Relaxed structures from a DFT study of Al in place of Hf at the 180° domain wall on (010) in polar orthorhombic (Pca21) HfO2

They can include metastable forms and reference structures, such as a clean host or a free molecule. Learned potentials proposed many of the starting structures, and made any amorphous part.

The defect with the wall at one place (AlHf71O144, charge -1), relaxed in r2SCAN+rVV10:
216
Lattice="5.013 5.2835 0 -5.013 5.2835 0 -0.0003 0.0006 45.7953" pbc="T T T"
O 1.281 3.757 -0.004
O -1.221 4.155 0.02
O 3.791 4.155 0.019
O 1.281 9.041 -0.004
Hf 0.075 2.548 1.212
Hf -2.425 5.378 1.217
Hf 2.588 5.378 1.217
Hf 0.075 7.832 1.212
O 1.779 1.908 2.264
O -0.73 6.029 2.268
O 4.283 6.029 2.268
O 1.779 7.191 2.264
O -0.776 3.411 2.847
O -3.284 4.522 2.847
O 1.729 4.522 2.847
O -0.776 8.694 2.847
Hf -2.497 2.794 3.904
Hf 2.517 2.794 3.904
Hf 0.01 5.137 3.906
Hf 0.01 10.421 3.906
O -1.234 1.457 4.933
O -3.741 6.477 4.933
O 1.272 6.477 4.933
O -1.234 6.741 4.934
O 1.274 3.84 5.275
O -1.233 4.094 5.276
O 3.78 4.094 5.275
O 1.274 9.123 5.274
Hf 0.019 2.487 6.295
Hf -2.488 5.449 6.295
Hf 2.526 5.449 6.295
Hf 0.019 7.77 6.295
O 1.805 1.933 7.305
O -0.702 6.003 7.305
O 4.311 6.003 7.305
O 1.805 7.217 7.305
O -0.705 3.361 7.983
O -3.212 4.576 7.983
O 1.801 4.576 7.983
O -0.705 8.644 7.983
Hf -2.494 2.809 8.996
Hf 2.518 2.809 8.996
Hf 0.012 5.129 8.996
Hf 0.012 10.412 8.996
O -1.243 1.455 10.014
O -3.749 6.485 10.013
O 1.264 6.485 10.013
O -1.243 6.738 10.014
O 1.26 3.837 10.355
O -1.246 4.102 10.356
O 3.767 4.102 10.356
O 1.26 9.121 10.355
Hf -0.006 2.502 11.387
Hf -2.512 5.44 11.385
Hf 2.501 5.44 11.385
Hf -0.006 7.785 11.387
O 1.713 1.884 12.44
O -0.795 6.056 12.441
O 4.218 6.056 12.441
O 1.713 7.168 12.44
O -0.755 3.387 13.024
O -3.262 4.551 13.021
O 1.751 4.551 13.021
O -0.754 8.67 13.025
Hf -2.46 2.748 14.078
Hf 2.553 2.748 14.078
Hf 0.052 5.198 14.074
Hf 0.052 10.482 14.074
O -1.254 1.537 15.288
O 1.205 3.715 15.301
O -1.303 4.242 15.295
O 3.71 4.242 15.295
O -3.757 6.42 15.269
O 1.256 6.42 15.269
O -1.254 6.821 15.288
O 1.205 8.999 15.301
Hf -2.629 5.207 16.55
Hf 2.384 5.207 16.549
Hf -0.129 2.765 16.555
Hf -0.129 8.049 16.555
O -1.824 3.409 17.574
O 3.189 3.41 17.575
O -4.331 4.571 17.571
O 0.682 4.572 17.57
O 0.763 1.887 18.138
O -1.745 6.091 18.137
O 3.267 6.091 18.138
O 0.763 7.171 18.138
Hf -0.048 0.175 19.238
Hf -0.046 5.458 19.236
Hf -2.554 7.802 19.24
Hf 2.46 7.803 19.24
O 1.177 3.852 20.232
O -1.33 4.127 20.231
O 3.684 4.127 20.235
O 1.177 9.135 20.234
O -1.297 1.475 20.573
O -3.804 6.503 20.573
O 1.208 6.507 20.574
O -1.298 6.757 20.574
Hf -0.066 2.836 21.632
Hf -2.568 5.147 21.627
Hf 2.437 5.146 21.63
Hf -0.064 8.114 21.628
O -1.864 3.372 22.603
O 3.155 3.377 22.604
O -4.359 4.599 22.61
O 0.638 4.613 22.599
O 0.674 1.95 23.283
O -1.838 6.03 23.284
O 3.174 6.035 23.284
O 0.664 7.241 23.296
Hf -0.051 0.197 24.318
Hf -0.056 5.476 24.345
Hf -2.54 7.783 24.333
Hf 2.447 7.794 24.336
O 1.185 3.869 25.276
O -1.337 4.11 25.298
O 3.698 4.113 25.291
O 1.172 9.156 25.346
O -1.285 1.461 25.648
O -3.794 6.513 25.66
O 1.226 6.513 25.672
O -1.277 6.75 25.665
Hf -0.041 2.821 26.684
Hf -2.608 5.122 26.737
Hf 2.472 5.136 26.689
Hf -0.055 8.139 26.754
O 3.122 3.32 27.629
O -1.839 3.354 27.649
O 0.689 4.57 27.662
O -4.373 4.611 27.811
O 0.641 1.906 28.349
O -1.754 5.988 28.331
O 3.235 5.97 28.345
O 0.718 7.208 28.363
Al -0.157 0.315 29.255
Hf -2.548 7.682 29.332
Hf 0.022 5.441 29.364
Hf 2.528 7.737 29.362
O -1.175 4.071 30.341
O 3.95 4.168 30.29
O 1.344 3.8 30.362
O 1.426 8.948 30.527
O -3.805 6.345 30.587
O -1.233 1.44 30.693
O 1.265 6.404 30.717
O -1.269 6.717 30.714
Hf 2.615 5.095 31.647
Hf 0.037 2.781 31.693
Hf -2.528 5.088 31.662
Hf 0.028 8.074 31.681
O -1.704 3.345 32.747
O 0.781 4.54 32.716
O -1.762 8.628 32.692
O -4.263 4.539 32.763
O 0.766 1.896 33.382
O -1.772 5.969 33.401
O 3.259 5.978 33.398
O 0.738 7.2 33.412
Hf 0.025 0.15 34.396
Hf 0.025 5.419 34.351
Hf -2.471 7.733 34.371
Hf 2.53 7.738 34.375
O 1.293 3.821 35.415
O -1.212 4.057 35.427
O 3.796 4.05 35.41
O 1.295 9.112 35.431
O -1.247 1.418 35.788
O -3.749 6.476 35.785
O 1.259 6.46 35.782
O -1.247 6.7 35.787
Hf 0.022 2.791 36.755
Hf -2.481 5.1 36.756
Hf 2.524 5.096 36.752
Hf 0.022 8.063 36.754
O -1.77 3.341 37.801
O -4.28 4.55 37.796
O 0.736 4.548 37.798
O -1.772 8.62 37.795
O 0.708 1.917 38.483
O -1.797 5.971 38.485
O 3.212 5.969 38.481
O 0.708 7.199 38.483
Hf -0.006 0.144 39.455
Hf -0.005 5.427 39.46
Hf -2.512 7.744 39.457
Hf 2.501 7.743 39.458
O 1.263 3.818 40.51
O -1.244 4.071 40.513
O 3.769 4.071 40.51
O 1.263 9.101 40.51
O -1.274 1.438 40.853
O -3.78 6.45 40.852
O 1.233 6.45 40.853
O -1.273 6.722 40.853
Hf 0.004 2.774 41.846
Hf -2.503 5.117 41.849
Hf 2.511 5.116 41.849
Hf 0.004 8.058 41.846
O -1.697 3.403 42.947
O -4.205 4.485 42.947
O 0.809 4.485 42.948
O -1.697 8.687 42.947
O 0.725 1.88 43.511
O -1.783 6.004 43.516
O 3.231 6.004 43.516
O 0.725 7.164 43.51
Hf -0.082 5.366 44.538
Hf 4.932 5.366 44.538
Hf -2.596 7.814 44.531
Hf 2.417 7.814 44.531
O -1.266 1.577 45.784
O -3.775 6.336 45.791
O 1.238 6.336 45.791
O -1.266 6.861 45.784

The defect with the wall at one place (AlHf71O144, charge -1), relaxed in r2SCAN+rVV10:
216
Lattice="5.013 5.2835 0 -5.013 5.2835 0 -0.0003 0.0006 45.7953" pbc="T T T"
O -1.251 1.57 0.015
O 1.207 3.748 0.001
O -3.755 6.326 0.009
O 1.258 6.326 0.009
O -1.251 6.853 0.014
O 1.207 9.032 0.001
Hf 0.084 2.519 1.269
Hf -2.43 5.361 1.263
Hf 2.584 5.362 1.263
Hf 0.084 7.803 1.269
O 1.779 1.875 2.289
O -0.726 5.996 2.283
O 4.287 5.996 2.284
O 1.779 7.159 2.288
O -0.808 3.397 2.852
O -3.312 4.477 2.852
O 1.7 4.477 2.851
O -0.808 8.681 2.852
Hf 0.001 5.109 3.95
Hf -2.505 2.766 3.954
Hf 2.509 2.767 3.954
Hf 0.003 10.393 3.952
O -1.222 1.432 4.947
O -3.729 6.442 4.949
O 1.285 6.441 4.945
O -1.222 6.716 4.945
O 1.253 3.812 5.288
O -1.252 4.061 5.288
O 3.76 4.065 5.288
O 1.253 9.094 5.287
Hf 0.02 2.454 6.342
Hf -2.481 5.422 6.344
Hf 2.523 5.422 6.34
Hf 0.021 7.732 6.346
O -0.682 5.955 7.312
O 4.315 5.968 7.323
O -3.199 7.191 7.317
O 1.82 7.196 7.317
O -0.708 3.326 8.01
O -3.218 4.533 7.998
O 1.794 4.538 7.998
O -0.718 8.618 7.997
Hf -2.491 2.774 9.049
Hf 2.497 2.785 9.046
Hf 0.008 10.371 9.031
Hf 0.012 5.091 9.059
O -3.741 6.455 10.005
O 1.293 6.458 10.011
O -1.228 6.698 9.99
O -1.216 1.412 10.059
O 1.233 3.817 10.379
O -1.27 4.055 10.386
O 3.751 4.054 10.374
O 1.241 9.107 10.363
Hf -2.515 5.431 11.403
Hf -0.003 7.746 11.398
Hf 0.012 2.429 11.467
Hf 2.564 5.446 11.45
O 1.847 1.963 12.343
O -0.732 5.997 12.375
O 1.796 7.214 12.362
O 4.329 5.956 12.524
O 1.711 4.58 13.045
O -0.761 3.359 13.078
O -3.277 4.598 13.059
O -0.684 8.661 13.063
Hf 2.506 2.886 14.045
Al 0.115 10.253 13.969
Hf -2.571 2.83 14.076
Hf -0.064 5.126 14.078
O 1.021 1.116 15.004
O 1.133 6.496 15.054
O -1.386 6.767 15.074
O -1.468 1.619 15.24
O 3.763 4.222 15.302
O 1.227 3.85 15.428
O -1.307 4.163 15.431
O 1.19 9.127 15.407
Hf -0.071 2.493 16.395
Hf -2.657 5.473 16.361
Hf 2.485 5.479 16.376
Hf -0.08 7.787 16.406
O 1.72 1.94 17.406
O -0.823 6.028 17.429
O 4.22 6.029 17.476
O 1.661 7.222 17.46
O -0.78 3.367 18.126
O -3.302 4.59 18.111
O 1.729 4.599 18.115
O -0.809 8.671 18.096
Hf -2.573 2.829 19.088
Hf 2.428 2.834 19.084
Hf -0.068 5.148 19.064
Hf -0.068 10.417 19.11
O -1.338 1.456 20.144
O -3.84 6.517 20.124
O 1.169 6.511 20.14
O -1.336 6.747 20.129
O 1.203 3.867 20.501
O -1.302 4.108 20.496
O 3.705 4.092 20.498
O 1.203 9.15 20.501
Hf -0.066 2.504 21.468
Hf -2.567 5.471 21.466
Hf 2.438 5.468 21.469
Hf -0.066 7.776 21.468
O 1.728 1.947 22.508
O -0.78 6.02 22.511
O 4.237 6.018 22.509
O 1.726 7.227 22.515
O -0.753 3.368 23.196
O -3.256 4.598 23.194
O 1.753 4.597 23.198
O -0.752 8.65 23.197
Hf -2.546 2.825 24.172
Hf 2.467 2.824 24.171
Hf -0.039 5.14 24.173
Hf -0.038 10.423 24.169
O -1.308 1.466 25.223
O -3.813 6.497 25.224
O 1.199 6.496 25.226
O -1.307 6.749 25.224
O 1.228 3.845 25.567
O -1.277 4.117 25.566
O 3.735 4.117 25.565
O 1.229 9.129 25.566
Hf -0.049 2.509 26.56
Hf -2.556 5.451 26.563
Hf 2.458 5.451 26.563
Hf -0.049 7.793 26.56
O 1.652 1.881 27.66
O -0.854 6.082 27.661
O 4.16 6.082 27.661
O 1.652 7.164 27.661
O -0.77 3.403 28.224
O -3.276 4.563 28.229
O 1.738 4.563 28.229
O -0.771 8.686 28.224
Hf -2.462 2.754 29.245
Hf 2.55 2.754 29.245
Hf 0.037 5.202 29.251
Hf 0.036 10.485 29.251
O -1.328 1.527 30.507
O 1.22 3.708 30.497
O -1.284 4.232 30.503
O 3.729 4.232 30.503
O -3.838 6.413 30.527
O 1.175 6.413 30.528
O -1.328 6.811 30.507
O 1.22 8.992 30.497
Hf -0.121 2.737 31.721
Hf -2.634 5.191 31.726
Hf 2.379 5.191 31.726
Hf -0.121 8.02 31.721
O -1.824 3.378 32.772
O 3.189 3.378 32.773
O 0.684 4.541 32.777
O 0.684 9.824 32.777
O 0.73 1.875 33.356
O -1.775 6.047 33.355
O 3.238 6.047 33.355
O 0.73 7.158 33.356
Hf -0.056 0.148 34.415
Hf -0.056 5.432 34.415
Hf -2.562 7.775 34.413
Hf 2.451 7.775 34.413
O 1.188 3.828 35.442
O -1.318 4.092 35.441
O 3.695 4.092 35.441
O 1.188 9.112 35.442
O -1.32 1.446 35.783
O -3.826 6.475 35.784
O 1.187 6.475 35.784
O -1.32 6.729 35.783
Hf -0.065 2.798 36.804
Hf -2.571 5.12 36.803
Hf 2.442 5.12 36.803
Hf -0.065 8.082 36.804
O -1.851 3.352 37.814
O 3.162 3.352 37.814
O 0.656 4.566 37.814
O 0.656 9.85 37.814
O 0.659 1.925 38.492
O -1.847 5.993 38.492
O 3.166 5.993 38.492
O 0.659 7.208 38.492
Hf -0.058 0.156 39.505
Hf -0.058 5.44 39.505
Hf -2.565 7.76 39.505
Hf 2.448 7.76 39.505
O 1.196 3.831 40.523
O -1.31 4.084 40.522
O 3.703 4.084 40.522
O 1.196 9.114 40.523
O -1.306 1.448 40.864
O -3.813 6.466 40.865
O 1.2 6.466 40.865
O -1.306 6.732 40.864
Hf -0.04 2.784 41.896
Hf -2.547 5.129 41.894
Hf 2.466 5.129 41.894
Hf -0.04 8.067 41.896
O -1.76 3.401 42.949
O -4.264 4.513 42.949
O 0.749 4.513 42.949
O -1.76 8.684 42.949
O 0.708 1.898 43.533
O -1.796 6.018 43.53
O 3.216 6.018 43.53
O 0.708 7.182 43.533
Hf -0.098 5.37 44.583
Hf 4.915 5.371 44.583
Hf -2.599 7.822 44.587
Hf 2.415 7.821 44.588
O -1.304 4.149 45.777
O 3.709 4.149 45.777

The defect with the wall at one place (AlHf71O144, charge -1), relaxed in r2SCAN+rVV10:
216
Lattice="5.013 5.2835 0 -5.013 5.2835 0 -0.0003 0.0006 45.7953" pbc="T T T"
O -1.249 4.16 0.009
O 3.764 4.16 0.009
O -3.766 6.343 -0.001
O 1.247 6.343 -0.001
Hf 0.075 2.554 1.227
Hf -2.424 5.386 1.233
Hf 2.589 5.386 1.233
Hf 0.075 7.838 1.227
O 1.778 1.915 2.266
O -0.73 6.036 2.271
O 4.283 6.036 2.271
O 1.778 7.199 2.266
O -0.79 3.424 2.844
O -3.298 4.524 2.844
O 1.715 4.524 2.844
O -0.79 8.708 2.844
Hf -2.503 2.802 3.918
Hf 2.51 2.802 3.918
Hf 0.003 5.145 3.921
Hf 0.003 10.428 3.921
O -1.234 1.467 4.934
O -3.74 6.482 4.933
O 1.273 6.482 4.933
O -1.234 6.75 4.934
O 1.261 3.847 5.274
O -1.246 4.102 5.275
O 3.767 4.102 5.275
O 1.261 9.131 5.274
Hf 0.013 2.494 6.31
Hf -2.493 5.457 6.309
Hf 2.52 5.457 6.309
Hf 0.013 7.777 6.31
O 1.801 1.943 7.306
O -0.706 6.009 7.307
O 4.307 6.009 7.306
O 1.801 7.227 7.306
O -0.717 3.371 7.984
O -3.224 4.582 7.984
O 1.789 4.582 7.984
O -0.717 8.655 7.984
Hf -2.504 2.816 9.01
Hf 2.509 2.816 9.011
Hf 0.003 5.138 9.011
Hf 0.003 10.421 9.011
O -1.245 1.464 10.014
O -3.752 6.492 10.014
O 1.261 6.492 10.014
O -1.245 6.748 10.015
O 1.245 3.846 10.357
O -1.262 4.11 10.356
O 3.752 4.11 10.357
O 1.245 9.13 10.356
Hf -0.014 2.51 11.402
Hf -2.521 5.448 11.401
Hf 2.493 5.448 11.4
Hf -0.014 7.794 11.402
O 1.711 1.898 12.438
O -0.797 6.061 12.44
O 4.217 6.061 12.439
O 1.711 7.181 12.44
O -0.771 3.4 13.025
O -3.28 4.559 13.024
O 1.736 4.559 13.025
O -0.771 8.681 13.028
Hf -2.474 2.756 14.093
Hf 2.538 2.755 14.093
Hf 0.037 5.207 14.09
Hf 0.034 10.492 14.092
O -1.237 1.552 15.27
O 1.18 3.717 15.305
O -1.327 4.253 15.3
O 3.686 4.252 15.304
O -3.743 6.419 15.259
O 1.268 6.423 15.264
O -1.24 6.832 15.276
O 1.18 9.003 15.308
Hf -0.147 2.774 16.577
Hf -2.642 5.214 16.566
Hf 2.361 5.21 16.571
Hf -0.144 8.05 16.573
O -1.835 3.421 17.585
O 3.186 3.426 17.586
O 0.665 4.577 17.576
O 0.686 9.843 17.592
O 0.781 1.877 18.124
O -1.732 6.111 18.124
O 3.28 6.117 18.122
O 0.768 7.17 18.14
Hf -0.057 0.186 19.238
Hf -0.06 5.464 19.265
Hf -2.544 7.802 19.253
Hf 2.442 7.816 19.258
O 1.162 3.845 20.215
O -1.361 4.144 20.241
O 3.676 4.146 20.232
O 1.151 9.132 20.291
O -1.294 1.486 20.555
O -3.803 6.497 20.569
O 1.219 6.495 20.579
O -1.282 6.778 20.569
Hf -0.057 2.819 21.619
Hf 2.454 5.146 21.626
Hf -2.631 5.127 21.677
Hf -0.075 8.134 21.689
O 3.115 3.329 22.566
O -1.844 3.361 22.588
O 0.683 4.567 22.599
O 0.636 9.891 22.753
O 0.649 1.902 23.27
O -1.748 6 23.251
O 3.243 5.981 23.267
O 0.725 7.201 23.284
Al -0.161 0.315 24.19
Hf 0.015 5.442 24.296
Hf -2.554 7.687 24.264
Hf 2.521 7.74 24.295
O 3.942 4.17 25.221
O 1.335 3.8 25.295
O -1.184 4.074 25.274
O -3.811 6.344 25.515
O 1.418 8.948 25.46
O -1.237 1.442 25.623
O 1.259 6.404 25.646
O -1.274 6.719 25.644
Hf 0.03 2.783 26.626
Hf -2.536 5.09 26.596
Hf 2.609 5.097 26.581
Hf 0.022 8.075 26.615
O 0.774 4.542 27.647
O -1.769 8.629 27.623
O -1.71 3.346 27.678
O -4.27 4.541 27.694
O 0.763 1.898 28.313
O -1.775 5.971 28.332
O 3.256 5.98 28.329
O 0.735 7.202 28.343
Hf 0.023 0.153 29.33
Hf 0.023 5.422 29.284
Hf -2.474 7.735 29.304
Hf 2.528 7.74 29.309
O 1.29 3.825 30.344
O 3.793 4.051 30.339
O -1.215 4.058 30.356
O 1.292 9.116 30.36
O -1.247 1.417 30.72
O -3.749 6.481 30.717
O 1.258 6.465 30.714
O -1.247 6.7 30.718
Hf 0.02 2.795 31.687
Hf -2.483 5.101 31.688
Hf 2.522 5.097 31.684
Hf 0.02 8.067 31.686
O -1.781 3.337 32.724
O -4.292 4.559 32.719
O 0.725 4.557 32.721
O -1.783 8.616 32.718
O 0.706 1.925 33.419
O -1.799 5.969 33.42
O 3.21 5.968 33.417
O 0.707 7.207 33.418
Hf 0.004 0.152 34.39
Hf 0.005 5.436 34.394
Hf -2.502 7.741 34.392
Hf 2.511 7.74 34.393
O 1.266 3.839 35.42
O -1.24 4.057 35.421
O 3.772 4.056 35.419
O 1.267 9.122 35.42
O -1.26 1.417 35.792
O -3.767 6.478 35.792
O 1.246 6.478 35.793
O -1.26 6.701 35.792
Hf 0.002 2.793 36.769
Hf -2.505 5.103 36.769
Hf 2.509 5.103 36.77
Hf 0.002 8.077 36.769
O -1.795 3.34 37.797
O -4.302 4.558 37.797
O 0.711 4.557 37.797
O -1.795 8.624 37.797
O 0.692 1.923 38.487
O -1.814 5.976 38.487
O 3.199 5.976 38.487
O 0.692 7.207 38.487
Hf -0.018 0.15 39.473
Hf -0.018 5.434 39.473
Hf -2.525 7.749 39.473
Hf 2.488 7.749 39.473
O 1.244 3.826 40.51
O -1.262 4.076 40.511
O 3.75 4.076 40.511
O 1.244 9.11 40.51
O -1.279 1.442 40.855
O -3.785 6.46 40.854
O 1.228 6.46 40.854
O -1.279 6.726 40.855
Hf -0.007 2.781 41.861
Hf -2.513 5.123 41.863
Hf 2.5 5.123 41.863
Hf -0.007 8.065 41.86
O -1.717 3.403 42.942
O -4.225 4.5 42.942
O 0.788 4.5 42.942
O -1.717 8.686 42.942
O 0.722 1.89 43.515
O -1.786 6.009 43.52
O 3.226 6.009 43.52
O 0.722 7.174 43.515
Hf -2.596 7.822 44.548
Hf 2.417 7.822 44.548
Hf -0.082 0.089 44.553
Hf -0.082 5.372 44.554
O -1.258 1.583 45.787
O 1.253 3.766 45.781
O -1.258 6.866 45.787
O 1.253 9.05 45.782

The defect with the wall at one place (AlHf71O144, charge -1), relaxed in r2SCAN+rVV10:
216
Lattice="5.013 5.2835 0 -5.013 5.2835 0 -0.0003 0.0006 45.7953" pbc="T T T"
O -1.264 4.167 0.027
O 3.749 4.167 0.027
O -3.77 6.346 0.006
O 1.243 6.346 0.006
Hf 0.068 2.57 1.228
Hf -2.417 5.409 1.247
Hf 2.596 5.409 1.247
Hf 0.068 7.853 1.228
O -0.727 0.778 2.277
O 1.783 1.945 2.262
O -0.727 6.062 2.277
O 1.783 7.229 2.262
O -0.787 3.45 2.845
O -3.297 4.545 2.846
O 1.716 4.545 2.846
O -0.787 8.733 2.845
Hf -2.497 2.822 3.921
Hf 2.516 2.822 3.921
Hf 0.009 5.165 3.929
Hf 0.009 10.448 3.929
O -1.222 1.487 4.933
O -3.727 6.504 4.93
O 1.286 6.503 4.93
O -1.222 6.77 4.933
O 1.268 3.871 5.275
O -1.239 4.119 5.277
O 3.774 4.119 5.277
O 1.268 9.154 5.275
Hf 0.028 2.511 6.313
Hf -2.478 5.481 6.313
Hf 2.534 5.481 6.313
Hf 0.028 7.794 6.313
O -0.679 0.737 7.299
O 1.827 1.97 7.298
O -0.679 6.021 7.298
O 1.827 7.254 7.298
O -0.694 3.388 7.988
O -3.201 4.603 7.988
O 1.812 4.603 7.988
O -0.694 8.671 7.988
Hf -2.488 2.84 9.016
Hf 2.525 2.84 9.016
Hf 0.019 5.152 9.017
Hf 0.019 10.435 9.016
O -1.221 1.467 9.994
O -3.728 6.525 9.993
O 1.285 6.525 9.993
O -1.222 6.751 9.993
O 1.264 3.887 10.363
O -1.243 4.105 10.364
O 3.77 4.106 10.364
O 1.264 9.17 10.364
Hf 0.023 2.508 11.393
Hf -2.484 5.485 11.393
Hf 2.529 5.485 11.392
Hf 0.022 7.791 11.393
O -0.682 0.739 12.371
O 1.827 1.972 12.368
O -0.68 6.021 12.368
O 1.825 7.255 12.371
O -0.692 3.389 13.061
O -3.197 4.605 13.061
O 1.814 4.605 13.06
O -0.692 8.672 13.059
Hf -2.482 2.836 14.097
Hf 2.53 2.836 14.096
Hf 0.023 5.157 14.096
Hf 0.022 10.441 14.098
O -1.213 1.485 15.083
O -3.723 6.513 15.076
O 1.294 6.511 15.084
O -1.214 6.76 15.074
O 1.26 3.871 15.423
O -1.243 4.122 15.433
O 3.766 4.124 15.425
O 1.261 9.151 15.426
Hf 0.015 2.535 16.488
Hf -2.492 5.47 16.485
Hf 2.518 5.467 16.49
Hf 0.018 7.8 16.483
O -0.751 0.794 17.497
O 1.767 1.928 17.477
O -0.748 6.06 17.49
O 1.754 7.204 17.517
O -0.737 3.414 18.125
O -3.247 4.542 18.092
O 1.758 4.567 18.092
O -0.739 8.717 18.08
Hf 0.059 10.487 19.144
Hf -2.445 2.795 19.189
Hf 2.564 2.786 19.163
Hf 0.049 5.234 19.197
O -3.605 6.373 20.18
O -1.086 6.919 20.214
O -1.146 1.589 20.32
O 1.386 6.389 20.31
O 1.208 3.738 20.4
O -1.319 4.31 20.431
O 3.721 4.293 20.391
O 1.212 9.012 20.465
Hf -0.098 2.753 21.628
Hf -2.755 5.248 21.735
Hf 2.455 5.252 21.711
Hf -0.093 7.962 21.676
O 1.198 1.663 22.73
O -1.659 8.757 22.684
O -1.607 3.517 22.792
O 0.947 4.337 22.811
O 0.826 9.655 22.92
O -1.385 6.209 22.975
O 1.136 6.917 22.979
O 3.659 6.14 23.175
Hf -0.031 5.342 24.222
Al 4.919 5.274 24.2
Hf -2.583 7.733 24.154
Hf 2.536 7.725 24.274
O -1.239 4.133 25.345
O 3.873 4.178 25.259
O -3.908 6.216 25.27
O 1.292 3.654 25.37
O 1.366 8.849 25.49
O 1.153 6.316 25.553
O -1.393 6.749 25.568
O -1.39 1.493 25.753
Hf -2.65 5.113 26.576
Hf 2.519 5.098 26.608
Hf -0.077 8.02 26.625
Hf -0.093 2.799 26.676
O -1.781 3.411 27.74
O 0.724 4.543 27.678
O -1.807 8.648 27.656
O 0.657 9.829 27.669
O 0.731 1.862 28.271
O -1.811 6.005 28.287
O 0.696 7.188 28.325
O 3.187 5.985 28.353
Hf -0.052 0.134 29.328
Hf -0.057 5.419 29.294
Hf -2.54 7.737 29.308
Hf 2.459 7.739 29.328
O 1.215 3.812 30.35
O -1.288 4.068 30.377
O 3.722 4.052 30.354
O 1.214 9.108 30.359
O -1.311 1.419 30.729
O -3.82 6.469 30.702
O 1.185 6.459 30.719
O -1.319 6.705 30.711
Hf -0.047 2.791 31.7
Hf -2.557 5.102 31.701
Hf 2.453 5.095 31.695
Hf -0.05 8.063 31.699
O -1.847 3.333 32.732
O 0.664 4.552 32.729
O -1.846 8.612 32.724
O 0.657 9.837 32.723
O 0.655 1.915 33.419
O -1.851 5.967 33.421
O 3.155 5.963 33.421
O 0.65 7.202 33.424
Hf -0.051 0.147 34.401
Hf -0.048 5.431 34.405
Hf -2.555 7.736 34.403
Hf 2.457 7.735 34.403
O 1.214 3.833 35.424
O 3.72 4.05 35.423
O -1.292 4.051 35.425
O 1.214 9.117 35.423
O -1.308 1.411 35.795
O -3.815 6.472 35.794
O 1.198 6.471 35.798
O -1.308 6.695 35.796
Hf -0.045 2.786 36.779
Hf -2.552 5.097 36.779
Hf 2.462 5.096 36.779
Hf -0.044 8.07 36.779
O -1.84 3.333 37.8
O 0.667 4.551 37.8
O -1.84 8.616 37.8
O 0.666 9.835 37.799
O 0.656 1.916 38.49
O -1.851 5.968 38.49
O 3.163 5.968 38.49
O 0.655 7.2 38.49
Hf -0.051 0.143 39.482
Hf -0.051 5.427 39.482
Hf -2.558 7.741 39.482
Hf 2.455 7.741 39.482
O 1.212 3.819 40.51
O -1.295 4.066 40.513
O 3.718 4.066 40.513
O 1.212 9.103 40.51
O -1.305 1.433 40.858
O -3.811 6.452 40.855
O 1.202 6.452 40.855
O -1.306 6.716 40.858
Hf -0.032 2.773 41.866
Hf -2.539 5.116 41.873
Hf 2.473 5.116 41.873
Hf -0.032 8.056 41.866
O -1.744 3.389 42.94
O -4.254 4.492 42.94
O 0.759 4.492 42.94
O -1.744 8.673 42.94
O 0.708 1.877 43.513
O -1.803 5.993 43.527
O 3.21 5.993 43.527
O 0.708 7.16 43.513
Hf 2.399 2.529 44.549
Hf 2.399 7.812 44.549
Hf -0.087 5.367 44.567
Hf 4.926 5.367 44.567
O -1.257 1.59 45.782
O 1.229 3.769 45.754
O -1.257 6.874 45.782
O 1.229 9.053 45.754
